Within r2SCAN+SOC, Cd2Sb4SiSn in I-42m, no. 121 is found to have a density of electronic states g(E) within roughly 0.2 eV on either side of the Fermi level of 0.089 states/eV per atom.
Within DSH, AlCdCuS3 in Cm, no. 8 (-2% biaxial strain in the (001) plane) is found to have a calculated minimum direct band gap of 2.682 eV.